DFT results

At the r²SCAN+rVV10 level, the reaction C6H6O3P* + H* → C6H6 + HO3P* at a full inhibitor layer of phenylphosphonic acid (bound by PhPO3H2 + OH* → PC6H5O3* + H* + H2O; 3.3 per nm²) on OH-terminated amorphous HfO2 (6.7 OH nm⁻²) (1.19 nm² cell) (remark: one patch of a glass that a learned potential made) shows a Bader partial charge on the reacting O atom in the transition-state structure of -1.34 e, a Bader partial charge on the reacting P atom in the transition-state structure of 3.48 e, a Bader partial charge on the reacting C atom in the transition-state structure of -0.23 e and a Bader partial charge on the reacting H atom in the transition-state structure of 0.17 e.

At the transition-state theory on r²SCAN+rVV10 level, the reaction MoCl5 → MoCl4* + Cl* at a full inhibitor layer of CF3C2H4SH (bound by CF3C2H4SH → C3H4SF3* + ½ H2; 5.6 per nm²) on clean (100) surface of TiN (1.78 nm² cell, gas at 10 Pa) (remark: not checked against measurements; from a constrained structure, not a true saddle; the final products' energy is unknown; the top may be a constrained point on the way into the layer; with estimated vibrations) shows a log10 of the net rate per site in s⁻¹ at 250 °C, for this reaction in the absence of competing ones of -44.0, a log10 of the net rate per site in s⁻¹ at 400 °C, for this reaction in the absence of competing ones of -34.7 and a log10 of the net rate per site in s⁻¹ at 550 °C, for this reaction in the absence of competing ones of -28.7.

According to r²SCAN+rVV10, MoO2Cl2 adsorbed on adsorbate-free (010) face of NiSi (Miller indices referred to the Pnma cell with b shortest) (1.13 nm² cell) (remark: not checked against measurements; a structure isn't fully relaxed; includes a rearrangement of the surface; the adsorbed molecule has a nearly broken bond; the slab has a lower form) has a molecular adsorption energy (negative if bound) of -3.98 eV.

At the transition-state theory on optB88-vdW//r²SCAN+rVV10 level, the reaction O-H* + MoO2Br2 → O-MoO2Br* + HBr on disordered RuO2 layer on Ru(0001), with 3.8 OH per nm² (a model of ruthenium's native oxide) (1.57 nm² cell, gas at 10 Pa) (remark: r2SCAN+rVV10 missed its lab check on sticking probabilities; includes a change of the surface's moments; its electronic state is in doubt; one patch of a glass that a learned potential made; the adsorbed molecule has a nearly broken bond; the product isn't quite the equation's) shows a log10 of the net rate per site in s⁻¹ at 150 °C, for this reaction in the absence of competing ones of -0.2, a log10 of the net rate per site in s⁻¹ at 250 °C, for this reaction in the absence of competing ones of 3.0, a log10 of the net rate per site in s⁻¹ at 350 °C, for this reaction in the absence of competing ones of 4.0 and a log10 of the net rate per site in s⁻¹ at 450 °C, for this reaction in the absence of competing ones of 4.0.

At the r²SCAN+rVV10 level, the reaction C8H11O2Si* + H2O → C8H12O3Si + H* at a full inhibitor layer of trimethoxy(phenyl)silane (bound by SiPh(OMe)3 + H* → SiC8H11O2* + CH4O; 2.1 per nm²) on OH-terminated amorphous SiO2 (4.1 OH nm⁻²) (1.45 nm² cell) (remark: this method missed its lab check on layers' densities and losses; a higher saddle may lie on the way; one patch of a glass that a learned potential made; the slab has a lower form) shows an activation barrier relative to the adsorbed state of 1.67 eV and a transition-state energy relative to the separated reactants of 0.91 eV.

At the rev-vdW-DF2//r²SCAN+rVV10 level, the reaction Hf(NMe2)4 → C8H23HfN4* + H* (by C-H scission; Hf(NMe2)4 = tetrakis(dimethylamido)hafnium) at a full inhibitor layer of diethyl disulfide (bound by Et2S2 → 2 C2H5S*; 2.7 per nm²), less one molecule per cell, on clean W(110) surface (1.48 nm² cell) (remark: not checked against measurements; an unconfirmed saddle) shows a transition-state energy relative to the separated reactants of -0.08 eV, an activation barrier relative to the adsorbed state of 0.70 eV and an ETS(inhibited) − ETS(uninhibited), each at its best site of 2.96 eV.

According to rev-vdW-DF2//r²SCAN+rVV10, MoCl5 adsorbed on a full inhibitor layer of (dimethylamino)trimethylsilane (bound by SiMe3(NMe2) + H* → SiC3H9* + C2H7N; 3.4 per nm²), less one molecule per cell, on Si(100)-(2×1) surface with one OH and one H per dimer and all OH groups aligned on one side of the row (1.18 nm² cell) (remark: not checked against measurements; an electron may have moved between the precursor and the surface) has a molecular adsorption energy (negative if bound) of -1.04 eV.

According to transition-state theory on rev-vdW-DF2//r²SCAN+rVV10, the reaction Ru(tmm)(CO)3 → Ru(tmm)(CO)2* + CO* (Ru(tmm)(CO)3 = tricarbonyl(trimethylenemethane)ruthenium) at a full inhibitor layer of butyltrihydroxysilane (bound by Si(nBu)(OH)3 → SiC4H11O3* + ½ H2; 5.1 per nm²) on bare Ru(0001) (1.57 nm² cell, gas at 10 Pa) (remark: not checked against measurements; a structure isn't fully relaxed; from a constrained structure, not a true saddle; the final products' energy is unknown; the inhibitors move aside, over an unknown barrier; with estimated vibrations) has a log10 of the net rate per site in s⁻¹ at 150 °C, for this reaction in the absence of competing ones of -67.9, a log10 of the net rate per site in s⁻¹ at 250 °C, for this reaction in the absence of competing ones of -55.2 and a log10 of the net rate per site in s⁻¹ at 350 °C, for this reaction in the absence of competing ones of -46.5.

According to transition-state theory on r²SCAN+rVV10, bis(cyclopentadienyl)nickel adsorbed on a full inhibitor layer of aniline (bound by aniline → C6H6N* + ½ H2; 5.4 per nm²) on bare Cu(111) (1.48 nm² cell, gas at 10 Pa) (remark: not checked against measurements; with estimated vibrations) has a log10 θ_mol,eq (fractional, non-reactive) at 250 °C of -9.6.

At the transition-state theory on r²SCAN+rVV10 level, MoO2Cl2 adsorbed on a full inhibitor layer of bis(dimethylamino)dimethylsilane (bound by SiMe2(NMe2)2 + H* → SiC4H12N* + C2H7N; 2.0 per nm²), less one molecule per cell, on model native oxide of Mo: a-MoO3, 4.1 OH nm⁻² (1.46 nm² cell) (remark: not checked against measurements; one patch of a glass that a learned potential made; with estimated vibrations) shows an activation energy for molecular desorption from the Arrhenius equation at 400 °C of 0.61 eV, a log10 of the prefactor of molecular desorption in s⁻¹ at 400 °C of 16.4, a decadic logarithm of the molecular desorption rate constant in s⁻¹ at 250 °C of 10.5, a decadic logarithm of the molecular desorption rate constant in s⁻¹ at 400 °C of 11.8 and a decadic logarithm of the molecular desorption rate constant in s⁻¹ at 550 °C of 12.7.

According to HSE06-D3(BJ)//r²SCAN+rVV10, the reaction O-H* + Hf(NMe2)4 → O-Hf(NMe2)3* + HNMe2 (Hf(NMe2)4 = tetrakis(dimethylamido)hafnium) at a full inhibitor layer of butylphosphonic acid (bound by BuPO3H2 + OH* → PC4H10O3* + H2O; 1.4 per nm²) on amorphous WO3, OH coverage 4.1 nm⁻² (native WOx model) (1.46 nm² cell) (remark: not checked against measurements; a higher saddle may lie on the way; an unconfirmed saddle; its electronic state is in doubt; may be too low, as electrons probably enter the slab's coarsely sampled conduction band; one patch of a glass that a learned potential made) has a transition-state energy relative to the separated reactants of -0.35 eV and an ETS(inhibited) − ETS(uninhibited), each at its best site of 0.90 eV.

According to HSE06-D3(BJ)//r²SCAN+rVV10, the reaction O-[C6H12BO2]* + MoO2Cl2 → O-MoOCl2(O[C6H12BO2])* at a full inhibitor layer of pinacolborane (bound by HBpin + H* → BC6H12O2* + H2; 2.7 per nm²), less one molecule per cell, on OH-terminated amorphous Al2O3 (7.2 OH nm⁻²) (1.11 nm² cell) (remark: not checked against measurements; one patch of a glass that a learned potential made; the slab has a lower form) has a transition-state energy relative to the separated reactants of 0.71 eV, an activation barrier relative to the adsorbed state of 2.35 eV and a ΔE, separated reactants → adsorbed products of -0.31 eV.

According to transition-state theory on ωB97M-V//r²SCAN+rVV10, (cyclopentadienyl)tris(dimethylamido)hafnium adsorbed on 4H-SiC(0001), with one H on each top Si atom (0.98 nm² cell, gas at 10 Pa) (remark: not checked against measurements; on the hexagonally stacked one of this polytype's two terraces) has a log10 θ_mol,eq (fractional, non-reactive) at 250 °C of -8.1.

At the optB88-vdW//r²SCAN+rVV10 level, the reaction Ru(EtCp)2 → Ru(EtCp)* + EtCp* (Ru(EtCp)2 = bis(ethylcyclopentadienyl)ruthenium) at a full inhibitor layer of aniline (bound by aniline + OH* → C6H6N* + H2O; 4.9 per nm²) on hydroxylated wurtzite ZnO(0001), with 5.6 bridging OH per nm² (1.44 nm² cell) (remark: not checked against measurements; from a constrained structure, not a true saddle; the polar slab has an unscreened field) shows a transition-state energy relative to the separated reactants of 8.69 eV, an activation barrier relative to the adsorbed state of 9.67 eV and an ETS(inhibited) − ETS(uninhibited), each at its best site of 8.36 eV.

According to r²SCAN+rVV10, MoCl5 adsorbed on a full inhibitor layer of aniline (bound by aniline → C6H6N* + ½ H2; 2.4 per nm²), less one molecule per cell, on bare Ta(110) (1.23 nm² cell) has a shortest distance from the molecule's Cl to the surface's Ta of 2.44 Å, a shortest distance from the molecule's Mo to the surface's Ta of 2.70 Å, a height of the precursor Mo atom above the topmost heavy atom of the undisturbed layer of -0.3 Å and a net Bader charge of the adsorbed molecule of -2.37 e.

At the RPBE//r²SCAN+rVV10 level, the reaction C5H13O2Si* + H2O → C5H14O2Si + OH* at a full inhibitor layer of trimethoxy(propyl)silane (bound by Si(nPr)(OMe)3 → SiC5H13O2* + CH3O*; 1.3 per nm²) on bare TiSi2(001) in the C54 phase (1.57 nm² cell) (remark: r2SCAN+rVV10 missed its lab check on layers' densities and losses; the slab has a lower form) shows an activation barrier relative to the adsorbed state of 0.68 eV, a transition-state energy relative to the separated reactants of 0.12 eV, a ΔE, separated reactants → adsorbed products of -0.65 eV, a net reaction energy with reactants and products at infinite separation of -0.98 eV and a gaseous product desorption energy of -0.33 eV.